According to r2SCAN, Mg₂Ge₃ZnS₆ (No. 10) (at 9 GPa) has a density of states within about 0.4 eV of the Fermi level of 0.051 states/eV per atom.
At the PBE0 level, Ba₂TlO₃F (No. 129) shows a calculated smallest direct gap of 3.436 eV.
According to HSE12, RhPt₆Ag₃ (No. 156) (remark: doubtful) has a volume of 15.6 Å³/atom.
According to PBEsol, CoNi₄ (No. 166) (+1.2% uniaxial strain along [0001]) has a calculated band gap of 0.00 eV.
According to rVV10, Au₄Ag₂In₃ (No. 12) has a calculated band gap of 0.00 eV.
At the PET-OMat-S (machine-learned potential) level, ScPd₂Sb (No. 194) shows a formation energy of -0.79 eV/atom.
According to mBEEF, C24H12Cl4N4O2S8 (P-1) has a calculated band gap of 0.00 eV.
At the HSE06+D3(BJ) level, Ge2Sn3S6Se4 (P3m1) shows a calculated band gap of 0.85 eV.
At the HSE06@PBE level, LiNbO3-type lithium tantalate shows a calculated band gap of 5.65 eV. In the lab, it shows a band gap of 4.7 eV.
According to LDA, InGa₄P₄Sb (No. 44) (remark: doubtful: the gap is so narrow that the bands may be crossed or inverted) has a calculated band gap of 0.04 eV.
According to PBEsol, Ba₃As₂O₈ (No. 166) (remark: doubtful: two programs disagree under PBEsol) has a hole mass (harmonic mean over directions) of 2.133 m_e.
At the PBEsol level, ScYAsSb (No. 160) shows a calculated band gap of 0.00 eV.
According to r2SCAN, Cu₄Sc₄Se₇S (No. 44) (on the lattice of Cu4In4Se7S) has a hole mass (harmonic mean over directions) of 1.103 m_e.
At the r2SCAN level, Al₃BAs₃Sb (No. 38) (-1% uniaxial strain along [001]) shows an energy relative to the unstrained cell of 0.659 meV/atom and a uniaxial stress, positive in tension of -0.952 GPa.
At the CHGNet 0.3.0 (machine-learned potential) level, Sr₂OsRhO₆ (No. 148) shows a shear modulus (Hill average) of 27.94 GPa, a Young's modulus (Hill average) of 78.40 GPa, an elastic constant C11 of 182.8 GPa, an elastic constant C12 of 125.3 GPa, an elastic constant C13 of 106.3 GPa and an elastic constant C33 of 173.2 GPa.
According to DSH, Li₇TaO₆ (No. 146) has a calculated smallest direct gap of 8.011 eV and a median energy of the optical transitions of 13.10 eV.
According to PBEsol, Eu₂AuGe (No. 225) (+1.5% shear strain between [001] and [110]) has a net magnetic moment of 3.35 μB/atom.
At the r2SCAN level, BeCdHgS₃ (No. 8) shows a volume of 21.3 Å³/atom.
According to PET-OMat-S (machine-learned potential), MnFe8Co3Pd4 (P4mm) has an elastic constant C44 of 92.87 GPa, a Poisson's ratio (Hill average) of 0.358, a longitudinal speed of sound in a polycrystal of 5.151 km/s, a transverse speed of sound in a polycrystal of 2.424 km/s and an elastic Debye temperature of 348.7 K.
According to PBEsol, KIF (No. 139) has a formation energy of -1.86 eV/atom.
According to PET-MAD-S 1.6 (machine-learned potential), HgZnSSe (No. 160) has a lowest optical phonon at the zone centre (negative if imaginary) of 34.51 cm⁻¹.
At the optB86b-vdW level, Ge₆H₂₂N₂O₆P₂ (No. 14) (remark: doubtful: it includes the strain energy of another functional's geometry) shows a formation energy of -0.49 eV/atom.
According to PBEsol, Zr₄B₂SbS (No. 187) has a lowest optical phonon at the zone centre (negative if imaginary) of 88.91 cm⁻¹.
According to LDA, Hf₃Zr₃NiSb₂ (No. 189) (remark: doubtful: it includes the strain energy of another functional's geometry) has a formation energy of -0.62 eV/atom.